We ran r2SCAN+D3(BJ) on Sb<sub>2</sub>S<sub>2</sub>Se in R-3m (-2.25% equibiaxial strain in (0001), other strain components zero) and found that its mean in-plane stress, positive in tension is -3.092 GPa.
When Pb<sub>2</sub>SeTe in P4/nmm ((001) plane strained biaxially by +2.4%) is calculated with r2SCAN+rVV10, the mean in-plane stress, positive in tension is 2.813 GPa.
When α-SnS in Pnma (-3% biaxial strain in the (001) plane) is calculated with SCAN+rVV10, the mean in-plane stress, positive in tension is -1.543 GPa.
We ran HSE06 on La<sub>2</sub>FeAlO<sub>6</sub> in I4/m ((001) plane strained biaxially by +1.5%) (remark: not the ground state) and found that its mean in-plane stress, positive in tension is 4.508 GPa.
When ZrSn<sub>2</sub>S<sub>5</sub>Se in P3m1 ((0001) plane strained biaxially by -0.8%) is calculated with SCAN+rVV10, the mean in-plane stress, positive in tension is -1.323 GPa.
We ran PBEsol on Zn3MoO6 in R3 (+2% biaxial strain in the (0001) plane) (remark: doubtful: two programs disagree under PBEsol) and found that its mean in-plane stress, positive in tension is 1.002 GPa.
We ran Vashishta (force field) on SiO2 in P21/c (+1.5% biaxial strain in the (100) plane, other dimensions held) and found that its mean in-plane stress, positive in tension is 1.067 GPa.
We ran HSE06 on zinc-blende mercury selenide ((110) plane strained biaxially by -1%) and found that its mean in-plane stress, positive in tension is -0.723 GPa.